{"compound": "a-InGaZnO4 at a low density of 5.24 g/cm³", "system": "O atom (bonded to 2 In and 1 Ga; 2.93 Å from the defect) at interstitial H (charge -1; as H on metal; nearest metals Zn at 1.7 Å, Zn at 1.8 Å, Zn at 3.5 Å, Ga at 3.6 Å and In at 3.7 Å)", "method": "r²SCAN", "remark": "such values missed their lab check; a learned potential made the glass; usually not the lowest form at this charge; includes a lasting rearrangement of the glass", "¹⁷O quadrupolar coupling constant C_Q [MHz]": 4.82, "EFG asymmetry parameter η": 0.50}
{"compound": "monoclinic zirconia", "system": "N_O-Cl_O complex, charge +3, at a 3-fold site of O, C1 symmetry, local vibrational mode: the only one, mainly a stretch of O-N", "method": "r²SCAN", "remark": "its lab check passed, but had no case like this", "isotopic shift in harmonic frequency on replacing the defect's ¹⁴N with ¹⁵N [cm-1]": -18.6, "Δω_harm (¹⁶O → ¹⁸O at an O site 1.38 Å from the defect N) [cm-1]": -24.7}